transition-state theory on r2SCAN+rVV10 gives MoCl5 adsorbed on a full inhibitor layer of (dimethylamino)trimethylsilane (bound by SiMe3(NMe2) → SiC5H14N* + ½ H2; 2.2 per nm²) on clean ruthenium (10-10) surface (0.92 nm² cell, gas at 10 Pa) (remark: not checked against measurements; r2SCAN+rVV10's magnetism here may be an artefact; with estimated vibrations) a log₁₀ of the equilibrium fractional surface coverage of the undissociated molecule at 400 °C, reactions excluded of 0.0.
transition-state theory on r2SCAN+rVV10 gives the reaction LaCp3 → C15H14La* + H* (by C-H scission, with the H going to the surface's N; LaCp3 = tris(cyclopentadienyl)lanthanum) on clean TiN(100) (1.16 nm² cell, gas at 10 Pa) (remark: this method missed its lab check on sticking probabilities; with estimated vibrations) a base-10 logarithm of the Arrhenius A factor for reaction from the adsorbed precursor state in s⁻¹ at 250 °C of 13.6 and a log10 of the rate constant from the adsorbed state in s⁻¹ at 250 °C of 7.7.
transition-state theory on r2SCAN+rVV10 gives (cyclopentadienyl)tris(dimethylamido)hafnium adsorbed on a full inhibitor layer of thiophene (bound by thiophene → C4H3S* + ½ H2; 4.7 per nm²) on bare Cu(111) (1.48 nm² cell) (remark: not checked against measurements; with estimated vibrations) a lg(k_des/s⁻¹), molecular desorption, T = 150 °C of 12.1.
transition-state theory on r2SCAN+rVV10 gives diethylzinc adsorbed on amorphous HfO2 with 6.7 OH/nm² (1.19 nm² cell) (remark: not checked against measurements; one patch of a glass that a learned potential made) an Arrhenius Ea for molecular desorption at 250 °C of 0.98 eV, a lg(A/s⁻¹) for desorption of the undissociated molecule, T = 250 °C of 17.2, a lg(k_des/s⁻¹), molecular desorption, T = 150 °C of 5.5, a lg(k_des/s⁻¹), molecular desorption, T = 250 °C of 7.8, a lg(k_des/s⁻¹), molecular desorption, T = 350 °C of 9.3 and a lg(k_des/s⁻¹), molecular desorption, T = 450 °C of 10.3.
transition-state theory on rev-vdW-DF2//r2SCAN+rVV10 predicts that the reaction O-H* + Ru(tmm)(CO)3 → O-Ru(CO)3(tmm·H)* (Ru(tmm)(CO)3 = tricarbonyl(trimethylenemethane)ruthenium) at a full inhibitor layer of (tert-butyl)(dimethylamino)dimethylsilane (bound by SiMe2(tBu)(NMe2) + H* → SiC6H15* + C2H7N; 0.7 per nm²) on methylated a-SiO2 slab modeling SiOCH, bearing 2.8 Si-CH3 groups and 1.4 OH groups per nm² (1.45 nm² cell, gas at 10 Pa) (remark: not checked against measurements; one patch of a glass that a learned potential made; the slab may have a lower form; with estimated vibrations) has a kB T² d ln k/dT for the reaction from the adsorbed state at 250 °C of 1.81 eV, a log10 of the rate constant from the adsorbed state in s⁻¹ at 250 °C of -4.3, a lg(k_rev/s⁻¹), T = 250 °C of 5.2 and a log10 of the site-normalized forward reaction rate in s⁻¹ at 250 °C, treating the reaction as irreversible of -13.8.
rev-vdW-DF2//r2SCAN+rVV10 gives W(CO)6 adsorbed on a full inhibitor layer of butanethiol (bound by BuSH → C4H9S* + ½ H2; 6.1 per nm²), less one molecule per cell, on bare W(110) (1.48 nm² cell) (remark: not checked against measurements; the reference layer relaxed to a lower form) a molecular E_ads, negative for exothermic adsorption of -0.46 eV.